K2NiF4-type Ba2ZrO4
functional: HSE06 hybrid DFT
lattice thermal conductivity (LTC) along the highest-LTC direction, HSE06-BTE, 300 K: 3.52 W m-1 K-1

AgCd2InS4 in Cm
functional: HSE06 hybrid DFT
lattice thermal conductivity (LTC) along the highest-LTC direction, HSE06-BTE, 300 K: 2.66 W m-1 K-1